Simulation summary

## the reaction CH3CH2C(O)CHCHCHCH* + O* → CH3CHC(O)CHCHCHCH* + OH* on Ni(111)
harmonic transition-state theory on rev-vdW-DF2 results
remark: this method missed its lab check on barriers; close to its periodic image, so may depend on the cell's size; the barrier may be too low, as DFT didn't follow the whole path
common logarithm of the rate constant of the back reaction in s⁻¹ per site, at 300 °C and unit coverages: 7.0

## non-crystalline In–Ga–Zn oxide with [In]:[Ga]:[Zn] = 5:1:3, Zn atom (bonded to 4 O at 1.92 to 2.04 Å), pristine structure from quench run 2
r2SCAN results
remark: such values missed their lab check; a learned potential made the glass
electric quadrupole interaction constant C_Q(⁶⁷Zn): -16.9 MHz
asymmetry parameter η of the electric field gradient tensor: 0.36